| crystal | case | theory | remark | fragmentation energy at 0 K [eV] |
|---|---|---|---|---|
| the gas-phase dissociation ZrCpH3⁺ (rearranged) → ZrCpH2⁺ + H | - | ωB97M-V//ωB97X-D3(BJ) | not checked against measurements | 2.14 |
| removal of one neutral SH fragment from the free V(SH)₂⁻ ion to leave V(SH)⁻ | - | ωB97M-V//ωB97X-D3(BJ) | not checked against measurements | 3.99 |
| gas-phase dissociation SnH3Me⁺ → SnH3 + CH3⁺ | - | ωB97M-V//ωB97X-D3(BJ) | not checked against measurements | 3.18 |
| the gas-phase dissociation AlH(OH)2⁻ → Al(OH)2⁻ + H | - | ωB97M-V//ωB97X-D3(BJ) | not checked against measurements; the ion is at best metastable | 2.08 |
| gas-phase dissociation MoCpH(CO)⁻ → MoH(CO) + Cp⁻ | - | ωB97M-V//ωB97X-D3(BJ) | not checked against measurements; a ground state's spin is unsure | 3.45 |
| the gas-phase dissociation Si2⁻ → Si⁻ + Si | parent molecule: disilicon | ωB97M-V//ωB97X-D3(BJ) | not checked against measurements | 3.94 |
| the gas-phase dissociation BO⁻ → B + O⁻ | - | ωB97M-V//ωB97X-D3(BJ) | not checked against measurements | 9.45 |
| the gas-phase dissociation ZnH(NH2)⁻ → Zn(NH2)⁻ + H | - | ωB97M-V//ωB97X-D3(BJ) | not checked against measurements; more diffuse functions might bind the anion more; the ion is at best metastable | 1.88 |
| the gas-phase dissociation SiCl3(NH3)⁺ → SiCl3 + NH3⁺ | - | ωB97M-V//ωB97X-D3(BJ) | not checked against measurements | 5.22 |
| gas-phase dissociation GeH3(SMe)⁺ → GeH2(SMe)⁺ + H | - | ωB97M-V//ωB97X-D3(BJ) | not checked against measurements | 1.69 |
| gas-phase elimination of atomic fluorine from NbF₄(NCO)⁺ yielding NbF₃(NCO)⁺ | - | ωB97M-V//ωB97X-D3(BJ) | not checked against measurements | 2.17 |
| anion dissociation (FeOF₂⁻ → FeF₂ + O⁻, gas phase) | - | ωB97M-V//ωB97X-D3(BJ) | not checked against measurements; unsure, as CCSD(T) disagrees; the double hybrid and the other functionals disagree | 4.21 |
| the gas-phase dissociation IrOBr3⁺ → IrBr3⁺ + O | - | ωB97M-V//ωB97X-D3(BJ) | not checked against measurements; a ground state's spin is unsure | 3.41 |
| gas-phase dissociation 1,4-C6H4(NH2)2⁺ → C6H7N2 (SMILES [NH]c1ccc(N)cc1) + H⁺ | parent molecule: 1,4-diaminobenzene | ωB97M-V//ωB97X-D3(BJ) | not checked against measurements | 10.52 |
| anion dissociation (SiHI⁻ → SiI + H⁻, gas phase) | - | ωB97M-V//ωB97X-D3(BJ) | not checked against measurements | 3.73 |
| NH₂⁻ + InH(NH₂) fragmentation channel of gas-phase InH(NH₂)₂⁻ | - | ωB97M-V//ωB97X-D3(BJ) | not checked against measurements | 2.81 |
| gas-phase dissociation BMe(OEt)⁺ → B(OEt) + CH3⁺ | - | ωB97M-V//ωB97X-D3(BJ) | not checked against measurements | 6.59 |
| gas-phase dissociation SiH2(NHtBu)⁻ → SiH2 + NHtBu⁻ | - | ωB97M-V//ωB97X-D3(BJ) | not checked against measurements | 3.55 |
| F loss from gas-phase CH₂FCF₃⁺ to give rearranged CF₃CH₂⁺ | parent molecule: 1,1,1,2-tetrafluoroethane | ωB97M-V//ωB97X-D3(BJ) | not checked against measurements | 1.67 |
| anion dissociation (SiOFBr⁻ → SiOF + Br⁻, gas phase) | - | ωB97M-V//ωB97X-D3(BJ) | not checked against measurements | 2.11 |
| gas-phase reaction GaH₃(NH₃)⁻ (weakly bound complex) → GaH₂(NH₃) + H⁻ | - | ωB97M-V//ωB97X-D3(BJ) | not checked against measurements; the ion is at best metastable; a dipole-bound anion wouldn't show in this basis | 2.45 |
| gas-phase fragmentation reaction [HfCl(NH₂)]⁺ → [NH₂]⁺ + HfCl | - | ωB97M-V//ωB97X-D3(BJ) | not checked against measurements | 8.66 |
| gas-phase dissociation GaMe(OiPr)⁺ → Ga(OiPr) + CH3⁺ | - | ωB97M-V//ωB97X-D3(BJ) | not checked against measurements | 4.26 |
| gas-phase dissociation i-C3F7OCH3⁻ (in loosely held pieces) → (CF3)2CFOCH2⁻ (rearranged) + H | parent molecule: heptafluoroisopropyl methyl ether | ωB97M-V//ωB97X-D3(BJ) | not checked against measurements | 2.20 |